DFT results

| formula | case | method | remark | core-level Hf 4f7/2 binding-energy shift (relative to Hf bonded to O and 11 C in gaseous Hf(MeCp)2Me(OMe)) [eV] | initial-state part of the Hf 4f7/2 shift (relative to Hf bonded to O and 11 C in gaseous Hf(MeCp)2Me(OMe)) [eV] | final-state (screening) part of the Hf 4f7/2 shift (relative to Hf bonded to O and 11 C in gaseous Hf(MeCp)2Me(OMe)) [eV] |
|---|---|---|---|---|---|---|
| OH-terminated m-HfO2(-111) (terminal OH: 2.3 nm⁻², bridging OH: 2.3 nm⁻²) | Hf atom (in C12H14Hf; bonded to 10 C, and to 2 O of the surface) of the adsorbed product of the step O-H* + O-Hf(MeCp)2(OMe)* → (O)2Hf(MeCp)2* + MeOH (earlier: Hf(MeCp)2Me(OMe) binds at O-H and loses Me as CH4), coverage 0.76 per nm² | r2SCAN ΔSCF on r2SCAN+rVV10 geometries | not checked against measurements; the product may have lower forms; less sure for a transition metal in a compound | 0.45 | 1.39 | -0.94 |